clean TiN(100) vs. amorphous Si3N4 (4.3 NH2/nm², 4.3 NH/nm²), initial uptake of (1-ethyl-1,4-cyclohexadiene)(ethylbenzene)ruthenium after the inhibitor butanethiol (100 Pa; a full layer wherever it stays), precursor pressure of 10 Pa by transition-state theory on rev-vdW-DF2//r2SCAN+rVV10 (no better than guessing on published processes) (remark: this method missed its lab check on sticking probabilities; first steps on ideal surfaces, not a film's selectivity; one patch of a glass that a learned potential made; the limits are for a further step that takes 1 s or no time; the slab has a lower form; this approach missed its lab check on selectivity; uptake on Si3N4 is rough; uptake on TiN(100) may be too low) -> lower limit of log10 of the uptake rate on TiN(100) over that on Si3N4 at 150 °C -66.5, lower limit of log10 of the uptake rate on TiN(100) over that on Si3N4 at 250 °C -53.5, lower limit of log10 of the uptake rate on TiN(100) over that on Si3N4 at 350 °C -44.7, upper estimate of the log10 relative uptake rate, TiN (100) versus Si3N4, at 150 °C -60.4, upper estimate of the log10 relative uptake rate, TiN (100) versus Si3N4, at 250 °C -49.3, upper estimate of the log10 relative uptake rate, TiN (100) versus Si3N4, at 350 °C -41.7